Computed values

H/Si₀.₅Ge₀.₅(100)-(2×1) with two H per dimer, one on each atom, F atom (in F3S; bonded to S; F-S 1.75 Å; one of 2 alike) of reacted SF4 (split into F3S (on Ge) and F (on Si)), surface coverage 0.82 nm⁻² / r2SCAN+rVV10 (remark: one random arrangement of the alloy; other products may be lower) / z coordinate relative to the highest non-hydrogen atom of the slab without adsorbate: 2.0 Å
bare Pt(111) slab, C atom (bonded to 3 F and C; C-F 1.33 to 1.35 Å, C-C 1.53 Å) of intact adsorbed hexafluoroacetylacetone (enol), surface coverage 0.94 nm⁻² / r2SCAN+rVV10 / z coordinate relative to the highest non-hydrogen atom of the slab without adsorbate: 3.1 Å
bare cubic TaN(100), distorted, Cl atom (bonded to Si, and to Ta of the surface; Cl-Si 2.50 Å, Cl-surface Ta 2.52 Å; one of 3 alike) of intact adsorbed Si2Cl6, coverage 0.65 per nm² / r2SCAN+rVV10 (remark: the thin slab distorts; the surface is metastable, as it has a lower form; partly dissociated, with a bond stretched by over 18%) / z coordinate relative to the highest non-hydrogen atom of the slab without adsorbate: 1.9 Å
Ir(111)-(2×2) with 0.25 ML of O in fcc sites, Cl atom (bonded to Mo, and to Ir of the surface; Cl-Mo 2.64 Å, Cl-surface Ir 2.43 Å) of intact adsorbed MoOCl4, surface coverage 0.98 nm⁻² / r2SCAN+rVV10 (remark: at best metastable, as a reacted form is lower) / z coordinate relative to the highest non-hydrogen atom of the slab without adsorbate: 1.2 Å
HfO₂(1̄11) (monoclinic, hydroxylated, 2.3 terminal OH nm⁻² + 2.3 bridging OH nm⁻²), Hf atom (in C9H16HfN2; bonded to 2 N and 6 C, and to 2 O of the surface) of the adsorbed product of the step O-Hf(C5H5)(NMe2)2* + O → O-Hf(C5H5)(NMe2)(NMeCH2)* + OH (earlier: HfCp(NMe2)3 binds at O-H and loses NMe2 as HNMe2), surface coverage 0.76 nm⁻² / r2SCAN+rVV10 (remark: the product may have lower forms) / z coordinate relative to the highest non-hydrogen atom of the slab without adsorbate: 1.0 Å
bare Cu(111), O atom (bonded to C; O-C 1.17 Å; one of 6 alike) of intact adsorbed Co2(CO)8, coverage 1.14 per nm² / r2SCAN+rVV10 (remark: at best metastable, as a reacted form is lower) / z coordinate relative to the highest non-hydrogen atom of the slab without adsorbate: 2.6 Å
AlN(0001) with 75% F coverage relative to the top-layer Al sites, F atom (bonded to W; F-W 1.83 Å) of intact adsorbed WF6, surface coverage 1.00 nm⁻² / r2SCAN+rVV10 (remark: the slab has an unscreened polarization field; a bond of the surface opens) / z coordinate relative to the highest non-hydrogen atom of the slab without adsorbate: 3.3 Å
a-InGaZnO₄ (6.9 OH/nm²), C atom (bonded to N and 3 C; C-N 1.47 Å, C-C 1.53 Å) of intact adsorbed SiH2(NHtBu)2, surface coverage 0.43 nm⁻² / r2SCAN+rVV10 (remark: one small patch, and a learned potential made the glass; the surface is metastable, as it has a lower form; a bond of the surface opens) / z coordinate relative to the highest non-hydrogen atom of the slab without adsorbate: 3.3 Å